Simulation summary

Ca1 Cl6 Cr1 (R-3) was studied in DFT-r2SCAN (remark: doubtful: two programs disagree under PBEsol), where its theoretical density equals 2.635 g cm⁻³ and its cell parameter a equals 6.266 Å.